DFT results

| Compound | Space group | Case | Functional | Average outward relaxation of the first-neighbor shell around the defect [Å] | Largest atomic shift in the host crystal [Å] |
|---|---|---|---|---|---|
| trigonal ordered W0.75Mo0.25S0.75Se1.25 | P3m1 | neutral V_Se defect (site 5 of 5), 36-site supercell | r2SCAN+D3(BJ) | -0.087 | 0.098 |
| ScHf2Co4Si4 | C2/m | neutral Hf-on-Co antisite, 33-atom cell | DFT (r2SCAN) | 0.109 | 0.307 |
| monoclinic ordered SrHf0.5Ti0.5O3 | C2/m | neutral Hf_Sr defect, 30-site supercell | DFT (r2SCAN) | -0.067 | 0.731 |
| orthorhombic ordered Rb0.8K0.2F | Immm | neutral V_F defect (site 2 of 3), 30-site supercell | DFT (r2SCAN) | 0.115 | 0.125 |